Simulation summary

With PBEsol+SOC, we obtain for PtAu$_{2}$ (No. 164) a density of states N(E) averaged over approximately E$_{F}$ ± 0.2 eV of 0.433 states/eV per atom and an average Fermi velocity of 7.394 10⁵ m/s. With HSE06, we obtain for Ba2TaSnO6 (P4/mmm) a density of states N(E) averaged over approximately E$_{F}$ ± 0.2 eV of 0.076 states/eV per atom. Calculations on dihafnium sulfide (No. 164) with AM05 yield a density of states N(E) averaged over approximately E$_{F}$ ± 0.2 eV of 0.273 states/eV per atom and an average Fermi velocity of 4.982 10⁵ m/s. With LDA, we obtain for Sn$_{2}$Si$_{3}$C$_{4}$Ge (No. 156) a density of states N(E) averaged over approximately E$_{F}$ ± 0.2 eV of 0.104 states/eV per atom. Calculations on Ir$_{6}$SiGe (No. 121) with WC yield a density of states N(E) averaged over approximately E$_{F}$ ± 0.2 eV of 0.582 states/eV per atom. With MN12-SX, we obtain for WC-type niobium mononitride (under an applied pressure of 5 GPa) a density of states N(E) averaged over approximately E$_{F}$ ± 0.2 eV of 0.024 states/eV per atom. Calculations on Hf2Sn (I4/mmm) with HISS yield a density of states N(E) averaged over approximately E$_{F}$ ± 0.2 eV of 0.267 states/eV per atom, an average Fermi velocity of 4.846 10⁵ m/s, an arithmetic mean of the Voigt and Reuss shear moduli of 63.39 GPa, an aggregate Young's modulus Y (VRH) of 162.7 GPa, an elastic stiffness c11 of 172.0 GPa and an elastic stiffness c12 of 128.0 GPa. With MS0, we obtain for La$_{3}$Ga$_{2}$ (No. 139) (lattice fixed to that of La$_{3}$Cd$_{2}$) a density of states N(E) averaged over approximately E$_{F}$ ± 0.2 eV of 1.168 states/eV per atom. Calculations on TaPd$_{2}$ (No. 71) ((100) in-plane biaxial strain of -2.25%) with LDA yield a density of states N(E) averaged over approximately E$_{F}$ ± 0.2 eV of 0.551 states/eV per atom, an average Fermi velocity of 5.157 10⁵ m/s, an E$_{strained}$ − E$_{unstrained}$ of 18.11 meV atom⁻¹ and a half-trace of the in-plane stress tensor (compression negative) of -8.356 GPa. With PBEsol, we obtain for In$_{2}$Al$_{2}$AsN$_{3}$ (No. 156) a density of states N(E) averaged over approximately E$_{F}$ ± 0.2 eV of 0.185 states/eV per atom. Calculations on In2AlNAs2 (P3m1) with r²SCAN+SOC yield a density of states N(E) averaged over approximately E$_{F}$ ± 0.2 eV of 0.092 states/eV per atom. With rSCAN, we obtain for Hf$_{2}$Mo (No. 12) a density of states N(E) averaged over approximately E$_{F}$ ± 0.2 eV of 1.271 states/eV per atom and an average Fermi velocity of 3.558 10⁵ m/s. With SCAN, we obtain for FePd$_{3}$Al$_{4}$ (No. 123) a density of states N(E) averaged over approximately E$_{F}$ ± 0.2 eV of 0.324 states/eV per atom. With HSE06, we obtain for Ti$_{3}$MoAl$_{4}$ (No. 5) a density of states N(E) averaged over approximately E$_{F}$ ± 0.2 eV of 0.585 states/eV per atom. With PBEsol, we obtain for Ti$_{2}$VMoN$_{2}$ (No. 44) (under uniaxial strain of -1% in the [001] direction) a density of states N(E) averaged over approximately E$_{F}$ ± 0.2 eV of 0.744 states/eV per atom, an E$_{strained}$ − E$_{unstrained}$ of 0.761 meV atom⁻¹ and a uniaxial tensile stress (negative in compression) of -2.076 GPa. With WC, we obtain for Pt$_{2}$B (No. 194) a density of states N(E) averaged over approximately E$_{F}$ ± 0.2 eV of 0.577 states/eV per atom.